DFT results

According to r2SCAN, AuGe2LaNi [P4/nmm] has an electric field gradient (EFG) V_zz at lanthanum nuclei of 1.71 ×10²¹ V/m², an asymmetry parameter of the electric field gradient at La of 0.00, a La quadrupolar coupling constant C_Q (absolute value) of 8.50 MHz, a highest pure quadrupole resonance frequency of lanthanum of 1.82 MHz, an electric field gradient (EFG) V_zz at nickel nuclei of -1.57 ×10²¹ V/m² and an asymmetry parameter of the electric field gradient at Ni of 0.00. At the r2SCAN level, Sr3Zn3Ga2 [Cmcm] shows an electric field gradient (EFG) V_zz at gallium nuclei of 3.83 ×10²¹ V/m², an asymmetry parameter of the electric field gradient at Ga of 0.83, a Ga quadrupolar coupling constant C_Q (absolute value) of 15.8 MHz and a highest pure quadrupole resonance frequency of gallium of 8.78 MHz. According to r2SCAN, Ti2WZn [P4/mmm] has an electric field gradient (EFG) V_zz at titanium nuclei of 1.17 ×10²¹ V/m², an asymmetry parameter of the electric field gradient at Ti of 0.00, a Ti quadrupolar coupling constant C_Q (absolute value) of 6.99 MHz, a highest pure quadrupole resonance frequency of titanium of 1.50 MHz, an electric field gradient (EFG) V_zz at tungsten nuclei of 23.7 ×10²¹ V/m² and an asymmetry parameter of the electric field gradient at W of 0.00. According to r2SCAN, Al5Rh4Zn [P4/mmm] has an electric field gradient (EFG) V_zz at zinc nuclei of -0.46 ×10²¹ V/m², an asymmetry parameter of the electric field gradient at Zn of 0.00, a Zn quadrupolar coupling constant C_Q (absolute value) of 1.35 MHz and a highest pure quadrupole resonance frequency of zinc of 0.404 MHz. At the r2SCAN+rVV10 level, Hg2CdTe3 [Cc] shows an electric field gradient (EFG) V_zz at cadmium nuclei of -0.20 ×10²¹ V/m² and an asymmetry parameter of the electric field gradient at Cd of 0.59. According to r2SCAN, ordered Mg0.5Hg0.5S [Pna21] has an electric field gradient (EFG) V_zz at magnesium nuclei of 0.12 ×10²¹ V/m², an asymmetry parameter of the electric field gradient at Mg of 0.93, a Mg quadrupolar coupling constant C_Q (absolute value) of 0.579 MHz and a highest pure quadrupole resonance frequency of magnesium of 0.155 MHz. At the r2SCAN level, CrIr4V3 [Cmmm] shows an electric field gradient (EFG) V_zz at chromium nuclei of -1.63 ×10²¹ V/m², an asymmetry parameter of the electric field gradient at Cr of 0.93, a Cr quadrupolar coupling constant C_Q (absolute value) of 5.91 MHz and a highest pure quadrupole resonance frequency of chromium of 3.36 MHz. At the r2SCAN+U+rVV10 level, Cl4FeKRb [P21] shows an electric field gradient (EFG) V_zz at rubidium nuclei of -1.57 ×10²¹ V/m², an asymmetry parameter of the electric field gradient at Rb of 0.03, a Rb quadrupolar coupling constant C_Q (absolute value) of 5.06 MHz, a highest pure quadrupole resonance frequency of rubidium of 2.53 MHz, an electric field gradient (EFG) V_zz at potassium nuclei of -0.94 ×10²¹ V/m² and an asymmetry parameter of the electric field gradient at K of 0.21. At the r2SCAN level, CoMn7 [Im-3m] shows an electric field gradient (EFG) V_zz at cobalt nuclei of 0.00 ×10²¹ V/m². According to r2SCAN+rVV10, I6Na2TlY [R3] has an electric field gradient (EFG) V_zz at thallium nuclei of 2.24 ×10²¹ V/m², an asymmetry parameter of the electric field gradient at Tl of 0.00, an electric field gradient (EFG) V_zz at yttrium nuclei of -0.24 ×10²¹ V/m² and an asymmetry parameter of the electric field gradient at Y of 0.00. At the r2SCAN level, PtSiZn [Pnma] shows an electric field gradient (EFG) V_zz at zinc nuclei of 2.09 ×10²¹ V/m², an asymmetry parameter of the electric field gradient at Zn of 0.42, a Zn quadrupolar coupling constant C_Q (absolute value) of 6.17 MHz, a highest pure quadrupole resonance frequency of zinc of 1.79 MHz, an electric field gradient (EFG) V_zz at silicon nuclei of -2.47 ×10²¹ V/m² and an asymmetry parameter of the electric field gradient at Si of 0.75. At the r2SCAN level, CaNiAl3 [P21/m] shows an electric field gradient (EFG) V_zz at calcium nuclei of 2.54 ×10²¹ V/m², an asymmetry parameter of the electric field gradient at Ca of 0.03, a Ca quadrupolar coupling constant C_Q (absolute value) of 2.50 MHz, a highest pure quadrupole resonance frequency of calcium of 0.536 MHz, an electric field gradient (EFG) V_zz at nickel nuclei of 1.81 ×10²¹ V/m² and an asymmetry parameter of the electric field gradient at Ni of 0.90. According to r2SCAN, IrNb4Ti4 [I4/mmm] has an electric field gradient (EFG) V_zz at titanium nuclei of 1.10 ×10²¹ V/m², an asymmetry parameter of the electric field gradient at Ti of 0.31, a Ti quadrupolar coupling constant C_Q (absolute value) of 6.60 MHz, a highest pure quadrupole resonance frequency of titanium of 1.40 MHz, an electric field gradient (EFG) V_zz at niobium nuclei of 1.76 ×10²¹ V/m² and an asymmetry parameter of the electric field gradient at Nb of 0.96. At the r2SCAN level, BiF3 [Pnma] shows an electric field gradient (EFG) V_zz at bismuth nuclei of -11.1 ×10²¹ V/m², an asymmetry parameter of the electric field gradient at Bi of 0.17, a Bi quadrupolar coupling constant C_Q (absolute value) of 113 MHz and a highest pure quadrupole resonance frequency of bismuth of 18.8 MHz. According to r2SCAN, S4SiY5 [I4/m] has an electric field gradient (EFG) V_zz at silicon nuclei of 1.06 ×10²¹ V/m², an asymmetry parameter of the electric field gradient at Si of 0.00, an electric field gradient (EFG) V_zz at sulfur nuclei of -0.66 ×10²¹ V/m², an asymmetry parameter of the electric field gradient at S of 0.99, a S quadrupolar coupling constant C_Q (absolute value) of 1.10 MHz and a highest pure quadrupole resonance frequency of sulfur of 0.637 MHz. At the r2SCAN+U+rVV10 level, Cl6TiTl3 [P21/c] shows an electric field gradient (EFG) V_zz at titanium nuclei of 7.79 ×10²¹ V/m², an asymmetry parameter of the electric field gradient at Ti of 0.19, a Ti quadrupolar coupling constant C_Q (absolute value) of 46.5 MHz and a highest pure quadrupole resonance frequency of titanium of 9.94 MHz. According to r2SCAN+rVV10, AlBiBr6 [P-1] has an electric field gradient (EFG) V_zz at bismuth nuclei of -44.8 ×10²¹ V/m², an asymmetry parameter of the electric field gradient at Bi of 0.24, a Bi quadrupolar coupling constant C_Q (absolute value) of 457 MHz, a highest pure quadrupole resonance frequency of bismuth of 75.9 MHz, an electric field gradient (EFG) V_zz at aluminum nuclei of -0.93 ×10²¹ V/m² and an asymmetry parameter of the electric field gradient at Al of 0.28. At the r2SCAN level, O6RhSmSr3 [R-3c] shows an electric field gradient (EFG) V_zz at oxygen nuclei of 8.29 ×10²¹ V/m², an asymmetry parameter of the electric field gradient at O of 0.21, an O quadrupolar coupling constant C_Q (absolute value) of 5.13 MHz and a highest pure quadrupole resonance frequency of oxygen of 1.53 MHz. According to r2SCAN, CaY2Mg9 [R-3m] has an electric field gradient (EFG) V_zz at calcium nuclei of 0.24 ×10²¹ V/m², an asymmetry parameter of the electric field gradient at Ca of 0.00, a Ca quadrupolar coupling constant C_Q (absolute value) of 0.235 MHz, a highest pure quadrupole resonance frequency of calcium of 0.050 MHz, an electric field gradient (EFG) V_zz at yttrium nuclei of 1.93 ×10²¹ V/m² and an asymmetry parameter of the electric field gradient at Y of 0.00. At the r2SCAN level, O4Rb4Ru [C2/m] shows an electric field gradient (EFG) V_zz at ruthenium nuclei of 1.26 ×10²¹ V/m², an asymmetry parameter of the electric field gradient at Ru of 0.46, a Ru quadrupolar coupling constant C_Q (absolute value) of 14.0 MHz, a highest pure quadrupole resonance frequency of ruthenium of 4.03 MHz, an electric field gradient (EFG) V_zz at oxygen nuclei of -2.11 ×10²¹ V/m² and an asymmetry parameter of the electric field gradient at O of 0.08. At the r2SCAN level, Ba2V2O7 [C2/m] shows an electric field gradient (EFG) V_zz at barium nuclei of 11.2 ×10²¹ V/m², an asymmetry parameter of the electric field gradient at Ba of 0.76, a Ba quadrupolar coupling constant C_Q (absolute value) of 63.7 MHz, a highest pure quadrupole resonance frequency of barium of 34.8 MHz, an electric field gradient (EFG) V_zz at vanadium nuclei of 2.81 ×10²¹ V/m² and an asymmetry parameter of the electric field gradient at V of 0.10. According to r2SCAN, BaGe2Rh2 [I4/mmm] has an electric field gradient (EFG) V_zz at barium nuclei of -12.5 ×10²¹ V/m², an asymmetry parameter of the electric field gradient at Ba of 0.00, a Ba quadrupolar coupling constant C_Q (absolute value) of 71.5 MHz, a highest pure quadrupole resonance frequency of barium of 35.7 MHz, an electric field gradient (EFG) V_zz at rhodium nuclei of 0.94 ×10²¹ V/m² and an asymmetry parameter of the electric field gradient at Rh of 0.00. According to r2SCAN, RbTl(BH4)2 [R-3m] has an electric field gradient (EFG) V_zz at boron nuclei of 0.032 ×10²¹ V/m², an asymmetry parameter of the electric field gradient at B of 0.00, a B quadrupolar coupling constant C_Q (absolute value) of 0.031 MHz and a highest pure quadrupole resonance frequency of boron of 0.016 MHz. At the r2SCAN level, InNYZr2 [P4/mmm] shows an electric field gradient (EFG) V_zz at yttrium nuclei of -9.60 ×10²¹ V/m², an asymmetry parameter of the electric field gradient at Y of 0.00, an electric field gradient (EFG) V_zz at zirconium nuclei of -18.2 ×10²¹ V/m², an asymmetry parameter of the electric field gradient at Zr of 0.33, a Zr quadrupolar coupling constant C_Q (absolute value) of 77.4 MHz and a highest pure quadrupole resonance frequency of zirconium of 22.7 MHz. At the r2SCAN level, Ca2Ge2In [P4/mbm] shows an electric field gradient (EFG) V_zz at calcium nuclei of 1.24 ×10²¹ V/m², an asymmetry parameter of the electric field gradient at Ca of 0.59, a Ca quadrupolar coupling constant C_Q (absolute value) of 1.23 MHz, a highest pure quadrupole resonance frequency of calcium of 0.253 MHz, an electric field gradient (EFG) V_zz at indium nuclei of -5.81 ×10²¹ V/m² and an asymmetry parameter of the electric field gradient at In of 0.00. At the r2SCAN+rVV10 level, GdTe2Tl [R-3m] shows an electric field gradient (EFG) V_zz at thallium nuclei of -2.98 ×10²¹ V/m², an asymmetry parameter of the electric field gradient at Tl of 0.01, an electric field gradient (EFG) V_zz at gadolinium nuclei of -0.24 ×10²¹ V/m², an asymmetry parameter of the electric field gradient at Gd of 0.45, a Gd quadrupolar coupling constant C_Q (absolute value) of 7.36 MHz and a highest pure quadrupole resonance frequency of gadolinium of 3.80 MHz. At the r2SCAN+rVV10 level, Br4CaMg [C2/m] shows an electric field gradient (EFG) V_zz at calcium nuclei of 0.97 ×10²¹ V/m², an asymmetry parameter of the electric field gradient at Ca of 0.91, a Ca quadrupolar coupling constant C_Q (absolute value) of 0.956 MHz, a highest pure quadrupole resonance frequency of calcium of 0.187 MHz, an electric field gradient (EFG) V_zz at magnesium nuclei of 0.34 ×10²¹ V/m² and an asymmetry parameter of the electric field gradient at Mg of 0.75. At the r2SCAN level, LaNi10Sr [Pmmm] shows an electric field gradient (EFG) V_zz at strontium nuclei of 5.03 ×10²¹ V/m², an asymmetry parameter of the electric field gradient at Sr of 0.03, a Sr quadrupolar coupling constant C_Q (absolute value) of 37.1 MHz, a highest pure quadrupole resonance frequency of strontium of 6.18 MHz, an electric field gradient (EFG) V_zz at lanthanum nuclei of 6.53 ×10²¹ V/m² and an asymmetry parameter of the electric field gradient at La of 0.12. According to r2SCAN, BaSr2LaPd [P4/mmm] has an electric field gradient (EFG) V_zz at barium nuclei of 1.69 ×10²¹ V/m², an asymmetry parameter of the electric field gradient at Ba of 0.00, a Ba quadrupolar coupling constant C_Q (absolute value) of 9.67 MHz, a highest pure quadrupole resonance frequency of barium of 4.84 MHz, an electric field gradient (EFG) V_zz at strontium nuclei of -9.45 ×10²¹ V/m² and an asymmetry parameter of the electric field gradient at Sr of 0.15. At the r2SCAN+rVV10 level, S2V [R-3m] shows an electric field gradient (EFG) V_zz at vanadium nuclei of -5.30 ×10²¹ V/m², an asymmetry parameter of the electric field gradient at V of 0.00, a V quadrupolar coupling constant C_Q (absolute value) of 6.66 MHz, a highest pure quadrupole resonance frequency of vanadium of 1.43 MHz, an electric field gradient (EFG) V_zz at sulfur nuclei of -4.23 ×10²¹ V/m² and an asymmetry parameter of the electric field gradient at S of 0.00. According to r2SCAN, Ta2V3B2 [C2/m] has an electric field gradient (EFG) V_zz at tantalum nuclei of -5.64 ×10²¹ V/m², an asymmetry parameter of the electric field gradient at Ta of 0.87, a Ta quadrupolar coupling constant C_Q (absolute value) of 432 MHz, a highest pure quadrupole resonance frequency of tantalum of 85.1 MHz, an electric field gradient (EFG) V_zz at boron nuclei of 0.28 ×10²¹ V/m² and an asymmetry parameter of the electric field gradient at B of 0.35. At the r2SCAN+rVV10 level, AlInSe5Sr2 [Cmc21] shows an electric field gradient (EFG) V_zz at indium nuclei of 3.26 ×10²¹ V/m², an asymmetry parameter of the electric field gradient at In of 0.09, an In quadrupolar coupling constant C_Q (absolute value) of 60.9 MHz, a highest pure quadrupole resonance frequency of indium of 10.1 MHz, an electric field gradient (EFG) V_zz at aluminum nuclei of -1.06 ×10²¹ V/m² and an asymmetry parameter of the electric field gradient at Al of 0.83.